{"compound": "Ag3TiS4", "space_group": "I-42m, no. 121", "method": "r²SCAN", "magnitude of the S quadrupole coupling constant [MHz]": 7.32, "highest S NQR frequency [MHz]": 3.66}
{"compound": "Pt6ZnGa", "space_group": "P4/mmm, no. 123", "method": "r²SCAN", "magnitude of the Ga quadrupole coupling constant [MHz]": 0.696, "highest Ga NQR frequency [MHz]": 0.348}
{"compound": "ordered Cs0.6Na0.4I0.6Br0.4", "space_group": "I4/mmm, no. 139", "method": "r²SCAN+rVV10", "magnitude of the Br quadrupole coupling constant [MHz]": 1.96, "highest Br NQR frequency [MHz]": 0.982}
{"compound": "C6H18AsCl2NSi2", "space_group": "P-1, no. 2", "method": "r²SCAN+rVV10", "magnitude of the As quadrupole coupling constant [MHz]": 232, "highest As NQR frequency [MHz]": 117}